Q: What does PBEsol give for a 2D sheet of silicon ditelluride?
A: The ionization energy is 5.00 eV.

Q: What does PBEsol give for the (100) surface of Sr5Se4Te (I4/m) (19.9 Å film)?
A: The ionization energy is 4.44 eV.

Q: What does r²SCAN give for a (100) slab of paratellurite (tellurium(IV) oxide) (12.1 Å slab)?
A: The ionization energy is 6.02 eV.

Task: estimate the MS1 result for a 2D sheet of WMoSSe3 (P2/m) (number of layers: 1) (remark: doubtful).
Answer: ionization energy 5.25 eV

Task: estimate the PBEsol result for a (010) film of Ca2MnO4 (about 14 Å thick (on the ordered crystal's own axes), with Mg for the outermost Ca).
Answer: ionization energy 5.60 eV

Q: What does r2SCAN+rVV10 give for the (010) bismuth vanadium tetraoxide surface (Pbcn) (11.9 Å slab)?
A: The ionization energy is 7.66 eV.

Task: estimate the r²SCAN result for the (100) surface of Rb2MgCl2Br2 (I4/mmm) (12.5 Å film).
Answer: ionization energy 6.00 eV

Task: estimate the optPBE-vdW result for a (100) slab of sodium chromate(VI) (I-42m) (11.0 Å slab).
Answer: ionization energy 6.77 eV